gamma-Sn₃N₄, [110]–[001] shear strain: +1.8% by PBE -> mean distance to the nearest neighbour 2.145 Å, shortest distance from N to its first shell of neighbours 2.113 Å, longest distance from N to its first shell of neighbours 2.207 Å
Y₄HfZrO₁₀ (Amm2, orthorhombic), biaxial ε_∥ = +2.25%, (100) plane by SevenNet-0 (machine-learned potential) -> energy relative to the unstrained cell 13.00 meV/atom, mean in-plane stress, positive in tension 5.670 GPa